Calculated properties

crystal; case; method; remark; donor level (1+/0) above E_v [eV]; donor level (1+/0) below E_c [eV]
double perovskite lanthanum zinc titanate; substitutional Nb impurity at the Ti site; HSE06; further charges may be stable; 3.76; 0.93